transition-state theory on optB88-vdW//r2SCAN+rVV10 (no better than guessing on published processes) gives the initial uptake of WF6 after the inhibitor bis(dimethylamino)dimethylsilane (100 Pa; a full layer wherever it stays) on bare TiN(100) surface versus an amorphous SiO2 surface with 4.1 OH per nm² (precursor partial pressure 10 Pa) (remark: r2SCAN+rVV10 missed its lab check on sticking probabilities; first steps on ideal surfaces, not a film's selectivity; one patch of a glass that a learned potential made; the slab has a lower form; this approach missed its lab check on selectivity) an orders of magnitude in uptake-rate ratio, TiN(100) over SiO2, at 250 °C of 13.3.